DFT results

[PET-OMat-S (machine-learned potential)] Ta₃TiSi₂ [Fmm2], biaxially strained by +1% in the (001) plane: lowest zone-centre optic mode frequency (negative when imaginary) = 100.6 cm-1